DFT results

When rock-salt GaN doped with 33.3 at.% Er (cation basis) (stress-free, one quasi-random Ga32Er16N48 cell) is calculated with HSE06 on r2SCAN+rVV10 geometries (remark: not checked against measurements; 4f levels left out), the highest filled level relative to the wurtzite phase's (aligned at the anions) is 0.57 eV and the lowest empty level relative to the wurtzite phase's (aligned at the anions) is 0.05 eV.

We ran rev-vdW-DF2 on NH2 adsorbed on Al-terminated θ-CuAl2(001) and found that its shortest bond from adsorbate N to surface Al is 1.98 Å and its N-H bond length within the adsorbate is 1.03 Å.

When a pseudomorphic Zn film on Pd(100) is calculated with r2SCAN+rVV10, the biaxial misfit strain (positive if stretched) (against fcc (100) at the same volume per atom) is 1.2 %.

When Sb on the N site in β-Si₃N₄ (charge 0, on the N site with 3 Si at 1.73 to 1.74 Å, atom: N with 3 Si at 1.76 Å, 4.8 Å from the defect) is calculated with r2SCAN ΔSCF (remark: such values missed their lab check), the core-level N 1s binding-energy shift (relative to the same site in the perfect crystal) is 0.33 eV, the core-level N 1s binding-energy shift (relative to the mean over N's sites in the perfect crystal) is 0.43 eV, the initial-state part of the N 1s shift (relative to the same site in the perfect crystal) is 0.48 eV and the final-state (screening) part of the N 1s shift (relative to the same site in the perfect crystal) is -0.15 eV.

When interstitial H in amorphous InGaZnO4 (cooled at 270 K/ps) (168-atom sample no. 3) is calculated with HSE06 (relaxed in HSE06) + transition-state theory with r2SCAN prefactors (remark: a learned potential made the glass; the activation energy is too high, to judge by measurements), the log10 of the defect's diffusivity in cm²/s (charge +1, at 100 °C) is -22.5, the log10 of the defect's diffusivity in cm²/s (charge +1, at 200 °C) is -17.9, the log10 of the defect's diffusivity in cm²/s (charge +1, at 300 °C) is -15.0 and the log10 of the defect's diffusivity in cm²/s (charge +1, at 400 °C) is -12.9.

When a surface Al atom (bonded to 6 Ru and 3 Al, and to O of the adsorbate; 0.1 Å above the adsorbate-free surface's top heavy atom) beside intact adsorbed COS on pristine RuAl (110) facet (coverage 1.00 per nm²) is calculated with RPBE ΔSCF on r2SCAN+rVV10 geometries (remark: its lab check passed, but had no case like this; at best metastable, as a reacted form is lower), the core-level Al 2p3/2 binding-energy shift (relative to the substrate's own line) is 0.76 eV.

We ran transition-state theory on r2SCAN+rVV10 on the reaction HfCp2Cl2 → Hf(C5H5)Cl2* + C5H5* (HfCp2Cl2 = dichlorobis(cyclopentadienyl)hafnium) on Pt(111) (clean surface) (1.07 nm² cell, gas at 10 Pa) (remark: this method missed its lab check on sticking probabilities; a lower, reacted state exists; its electronic state is in doubt; the saddle covers only part of the step; the saddle may be that of another motion; with estimated vibrations) and found that its log10 of the net rate per site in s⁻¹, ignoring competing reactions (150 °C) is 4.1, its log10 of the net rate per site in s⁻¹, ignoring competing reactions (250 °C) is 4.1, its log10 of the net rate per site in s⁻¹, ignoring competing reactions (350 °C) is 4.0 and its log10 of the net rate per site in s⁻¹, ignoring competing reactions (450 °C) is 4.0.

When a Zn atom (bonded to 5 O; 3.94 Å from the defect) at interstitial H (charge +1; as a hydroxyl; nearest metals Ga at 2.5 Å, Ga at 2.6 Å, In at 2.9 Å, In at 3.3 Å and Zn at 3.5 Å) in amorphous In-Ga-Zn oxide (In:Ga:Zn = 1:3:2) is calculated with LAK on r2SCAN geometries (remark: such values missed their lab check; a learned potential made the glass), the quadrupole coupling C_Q of ⁶⁷Zn is 15.5 MHz.

When bis(ethylcyclopentadienyl)ruthenium adsorbed on a full inhibitor layer of (dimethylamino)trimethylsilane (bound by SiMe3(NMe2) + H* → SiC3H9* + C2H7N; 3.4 per nm²) on Si(100)-(2×1) surface with one OH and one H per dimer and all OH groups aligned on one side of the row (1.18 nm² cell) is calculated with transition-state theory on HSE06-D3(BJ)//r2SCAN+rVV10 (remark: not checked against measurements; crowded by its periodic images; with estimated vibrations), the Arrhenius activation energy of molecular desorption (250 °C) is 0.57 eV, the log10 of the rate constant of molecular desorption in s⁻¹ (150 °C) is 11.4 and the log10 of the rate constant of molecular desorption in s⁻¹ (250 °C) is 12.7.

When an H atom (neighbours In at 2.13 Å (which has 5 O), In at 2.17 Å (4 O), In at 2.17 Å (5 O); nearest O at 2.55 and 2.56 Å) at interstitial H (charge -1; as H on metal; nearest metals In at 2.1 Å, In at 2.2 Å, In at 2.2 Å, In at 2.9 Å and Zn at 2.9 Å) in In-Ga-Zn oxide (amorphous, 5:1:6 metal atomic ratio) is calculated with HSE06 on r2SCAN geometries (remark: such values missed their lab check, which had only other elements; a learned potential made the glass; usually not the lowest form at this charge), the quadrupole coupling C_Q of ²H is -0.014 MHz and the field-gradient asymmetry η is 0.25.

We ran HSE06 on r2SCAN geometries on a Zn atom (neighbours O at 1.95, 2.00, 2.02 and 2.10 Å; nearest metal Ga at 2.61 Å; 1.98 Å from the defect) at an O vacancy (charge +1; the missing O was bonded to 1 Ga and 3 Zn; nearest metals Ga at 1.6 Å, Zn at 2.0 Å, Zn at 2.0 Å, Zn at 2.6 Å and Zn at 3.5 Å) in amorphous In-Ga-Zn oxide (In:Ga:Zn = 1:3:6) (remark: not checked against measurements; a learned potential made the glass; the isotropic part lacks core polarization; this form is never the stable one in HSE06) and found that its isotropic ⁶⁷Zn hyperfine coupling is -7.5 MHz, its principal ⁶⁷Zn hyperfine value (smallest in size) is -6.1 MHz, its principal ⁶⁷Zn hyperfine value (middle in size) is -7.9 MHz and its principal ⁶⁷Zn hyperfine value (largest in size) is -8.6 MHz.

We ran harmonic transition-state theory on RPBE//rev-vdW-DF2 on the reaction MoOCl4* → MoOCl3* + Cl* on Mo(110) precovered with 10.7 Si per nm² (1.12 nm² cell) (remark: may be too fast, as any rise to the separated fragments isn't counted) and found that its log10 of the reaction probability per collision from the gas (300 °C) is 0.0.

We ran LAK on r2SCAN geometries on an O atom (bonded to 2 In and 1 Ga at 1.83 to 2.14 Å) in indium gallium oxide (amorphous, 1 In per 1 Ga) (defect-free, quenched sample 1) (remark: such values missed their lab check; a learned potential made the glass) and found that its quadrupole coupling C_Q of ¹⁷O is 4.61 MHz.

When the aqueous cleavage of the B-O bond of [B(OH)3-OH]⁻ by H2O2 (keeping its O-O bond) (3 further explicit waters, etchant at 1 mol/L, dissociative path) is calculated with PBE0-D3(BJ)/SMD//B3LYP-D4 (remark: this method missed its lab check), the Gibbs energy of the reactant complex relative to the separated reactants (25 °C) is -0.1 kJ/mol, the Gibbs energy of the first transition state relative to the separated reactants (B-O breaks and H transfer, 25 °C) is 43.8 kJ/mol, the Gibbs energy of the intermediate relative to the separated reactants (with the bond broken and nothing in its place, 25 °C) is -0.3 kJ/mol, the Gibbs energy of the second transition state relative to the separated reactants (B-O forms, 25 °C) is 30.3 kJ/mol and the Gibbs energy of the product complex relative to the separated reactants (25 °C) is -5.8 kJ/mol.

When the transition state of the gas-phase abstraction Ni(tmeda)Cl2 + H → Ni(CH3N(CH2)CH2CH2N(CH3)CH3)Cl2 + H2 (doublet path; tmeda: tetramethylethylenediamine) is calculated with ωB97X-D3(BJ) (remark: spin-contaminated), the magnitude of the imaginary frequency is 1542 cm-1, the Ni-H distance (additional bond between the two reactants) is 1.49 Å, the Ni-H Mayer bond order (additional bond between the two reactants) is 0.51, the total Hirshfeld charge on the first reactant's atoms is -0.04 e and the net spin population on the first reactant's atoms is 1.05.

When Si (Fd-3m) with C on 1.56% of the Si sites (7.7×10²⁰ cm⁻³) (periodic array of neutral dopants, at the undoped r2SCAN lattice, no spin-orbit coupling) is calculated with TASK on r2SCAN geometries (remark: not checked against measurements), the number of free carriers per dopant in the host's bands is 0.00.